{"compound": "amorphous Ta2O5", "system": "reaction Ta-O + HBr → Ta-Br + H-O of one molecule with one Ta-O bond, at one 2.01 Å bond picked for a low transition state, with the attacked Ta bonded to 5 O, and the leaving O to 3 Ta at angles of 100° and 141° to the bond, with the molecule beside it, before it reacts", "method": "r2SCAN+rVV10", "remark": "a learned potential made the glass", "distance of the departing oxygen atom from the attacked tantalum atom [angstrom]": 2.02, "distance from the molecule-derived Br to the attacked Ta site [angstrom]": 3.01, "distance of the transferred hydrogen atom from the molecule's bromine atom [angstrom]": 1.45, "O(leaving)–H(transferred) distance [angstrom]": 2.39}